HSE06@PBE gives the (010) surface plane of SnSiO4 (No. 65) (thickness t = 6.5 Å) an IP of 8.87 eV.

LDA gives WTiO4 (No. 119) a density of states within about 0.2 eV of the Fermi energy of 0.304 states/eV per atom.

SevenNet-l3i5 (machine-learned potential) predicts that a neutral V vacancy in VMn (Pm-3m) (32-atom cell, Mn-rich) has a formation energy of 1.48 eV.

r2SCAN+D3(BJ)-ATM predicts that the point defect N_O (3-fold site) in ferroelectric orthorhombic ZrO2 (1 out of 16) (remark: doubtful: it includes the strain energy of another functional's geometry) has a substitution energy of 5.28 eV.

PBEsol gives the (010) surface plane of PdNiSi2 (No. 26) (thickness t = 17.5 Å) a density of states within about 0.2 eV of the Fermi energy of 0.412 states/eV per atom.

PBEsol gives the neutral point defect V_As in Sr2TlAsI2 (No. 187) (biaxial ε∥ = +0.75%, (0001) plane in the ordered lattice's basis, cell size 24 atoms) (remark: doubtful) a net spin magnetisation per cell of 1.001 Bohr magnetons.

AM05 gives the neutral point defect V_C in PbGeCSi (No. 160) (28-atom supercell, referenced to the pure elements) (remark: doubtful: it includes the strain energy of another functional's geometry) a formation energy of -1.22 eV.

PBE+D3(BJ) predicts that the neutral point defect V_S (site 2 of 5) in Hf3S5Se (No. 156) (supercell of 36 atoms) has an avg. 1NN radial relaxation around the defect (+ outward, − inward) of 0.060 Å and a largest atomic shift in the host crystal of 0.062 Å.

EAM (force field) gives the (10-10) surface of MgAl (R-3m) (4.4 Å film) a surface energy of 0.84 J m⁻².

PBEsol gives the point defect S_F in fluorite EuF2 (1 out of 16) a substitution energy of 2.73 eV.

LDA gives Sb substituting for Se (site 1 of 3) in TiMoSSe3 (P3m1) (1 in 12) (remark: doubtful: it includes the strain energy of another functional's geometry) a substitution energy of 1.55 eV.

PBEsol predicts that Sr2TiMnO6 (No. 123) (remark: not the ground state) has a maximum local spin moment of 2.317 Bohr magnetons.

r2SCAN+D4 gives a two-dimensional crystal of In2GaS4 (No. 156) (2L) (remark: doubtful) a work function Φ of 4.03 eV.

PBE predicts that the (110) surface plane of NaTl (No. 221) (thickness t = 16.3 Å) has a density of states within about 0.2 eV of the Fermi energy of 0.538 states/eV per atom.

PBE gives Ru3HgC (No. 166) a maximum local spin moment of 0.083 Bohr magnetons.

SevenNet-l3i5 (machine-learned potential) gives Mg3ZnF8 (No. 71) a GH of 45.51 GPa, a modulus of elasticity (Hill average) of 117.0 GPa, a Γ-point frequency of the computational cell's topmost phonon branch of 493.0 cm⁻¹, a formation energy referenced to the P42/mnm phases of MgF2 and ZnF2 of 1.540 meV atom⁻¹, a Poisson's ratio (Voigt–Reuss–Hill average) of 0.285 and a speed of sound (longitudinal, polycrystalline) of 6.599 km/s.